Formula  Case  Theory  Remark  Result
gaseous Ge(OiPr)  name: isopropoxogermanium  ωB97M-V//ωB97X-D3(BJ)  not checked against measurements  EA (adiabatic) 0.63 eV
trivalent silicon defect bonded to three oxygen atoms near the interface of SiO2 on the polar faces of 4H-SiC  4.6 Å into the amorphous SiO2 from interface 1, the Si face, (0001), of 4H-SiC against SiO2, total charge 0, reaction: Si• + HF → Si-F + H  LC-ωPBE + transition-state theory with a kT/h prefactor  one path at one site in one model; the released atom ends up bonded, not free; an end point may not be fully relaxed; more than one step, with one saddle converged; the reactants have a lower arrangement; not checked against measurements  common logarithm of the forward rate coefficient in s⁻¹, with zero-point correction, at 125 °C 3.2; common logarithm of the forward rate coefficient in s⁻¹, with zero-point correction, at 400 °C 7.4
yttrium-doped ZrO2 in the polar Pca2_1 phase, Y on 6.25% of cation sites with compensating V_O on 1.56% of O sites  (001) film at -3% biaxial strain, one quasi-random Zr30Y2O63 cell  r2SCAN+rVV10  -  ECN of Y 6.3; mean Y bond length 2.236 Å; ECN of Zr 6.7; mean Zr bond length 2.121 Å; ECN of O 3.4; mean O bond length 2.123 Å
zinc-blende Si0.5Ge0.5  F in an interstitial position, an ordered alloy, charge +1, atom: Si with 1 F at 1.69 Å and 3 Ge at 2.37 Å, 1.7 Å from the defect  HSE06 ΔSCF on r2SCAN geometries  such values missed their lab check; metastable, as the same atoms form a lower defect; one k-point can split like atoms by about 0.3 eV; the frozen core may make Si's shifts 10 to 20% too large  Si 2p core-level shift (CLS) referenced to the ideal bulk crystal 1.40 eV
gas-phase reaction HfCpCl3 + SiCl(OSiH3)3 → HfCl4 + Si(OSiH3)3(cyclo[CHCHCHCHCH])  second reactant: a molecular model of a chloride; surface modeled: silica  PW6B95-D3(BJ)//ωB97X-D3(BJ)  not checked against measurements  enthalpy change of the reaction at 298 K 91.4 kJ mol⁻¹
c-silicon  vacancy–C defect pair (Va_Si–C_Si), charge +1, C3v symmetry, local vibrational mode: the only one, 2-fold degenerate  PBEsol at r2SCAN's lattice  -  ω_harm (64-site cell, 1 k-point) 721 cm⁻¹
a free-standing (001) film of 6 cation layers cut from antipolar orthorhombic (Pbca) Hf0.5Zr0.5O2  indexed on a 10.0 × 5.2 × 5.1 Å cell, Hf and Zr in alternate planes, at -1.5% biaxial strain, bare  one-shot HSE06 on r2SCAN+rVV10 orbitals and geometries  not checked against measurements; the k-mesh can miss a band edge  ionisation energy (mean of both faces) 7.80 eV; mean electron affinity of the two faces 2.70 eV; computed energy gap (counting any surface states) 5.10 eV
gaseous GeH2(OMe)2⁻  doublet, anion of: dimethoxygermane  ωB97X-D3(BJ)  the ion is at best metastable  Hirshfeld spin population of each OMe group 0.18